DFT results

Ba2CaV2O8 (R-3m) by HSE06 → E_form -2.92 eV per atom